Calculated properties

r2SCAN predicts that Ca3MgAg (space group P2_1/m, monoclinic) has an average Bader volume per Ca atom of 19.6 Å³, an average Bader volume per Mg atom of 64.4 Å³ and an average Bader volume per Ag atom of 39.8 Å³.
r²SCAN+rVV10 predicts that Ca2HgUS6 (space group R3, rhombohedral) has an average Bader volume per Ca atom of 13.5 Å³, an average Bader volume per Hg atom of 25.7 Å³, an average Bader volume per U atom of 17.4 Å³ and an average Bader volume per S atom of 30.9 Å³.
r2SCAN gives AgCd2IO6 (space group R3, rhombohedral) an average Bader volume per Ag atom of 17.9 Å³, an average Bader volume per Cd atom of 15.0 Å³, an average Bader volume per I atom of 8.8 Å³ and an average Bader volume per O atom of 13.0 Å³.
r²SCAN+rVV10 gives RbZnAlAs2 (space group Cmme) an average Bader volume per Rb atom of 29.1 Å³, an average Bader volume per Zn atom of 18.9 Å³, an average Bader volume per Al atom of 7.5 Å³ and an average Bader volume per As atom of 38.7 Å³.
r2SCAN gives Sr2Rh4Bi3Sb (space group P-4m2, tetragonal) an average Bader volume per Sr atom of 19.6 Å³, an average Bader volume per Rh atom of 23.2 Å³, an average Bader volume per Bi atom of 26.5 Å³ and an average Bader volume per Sb atom of 25.0 Å³.
r2SCAN predicts that WNi9Ge2 (space group P4/mmm, tetragonal) has an average Bader volume per W atom of 13.2 Å³, an average Bader volume per Ni atom of 10.7 Å³ and an average Bader volume per Ge atom of 12.7 Å³.
r2SCAN gives Bi2ReO6 (space group Aea2, orthorhombic) an average Bader volume per Bi atom of 18.1 Å³, an average Bader volume per Re atom of 9.3 Å³ and an average Bader volume per O atom of 12.4 Å³.
r2SCAN predicts that TbFe2Ge2 (space group I4/mmm) has an average Bader volume per Tb atom of 16.7 Å³, an average Bader volume per Fe atom of 13.6 Å³ and an average Bader volume per Ge atom of 19.8 Å³.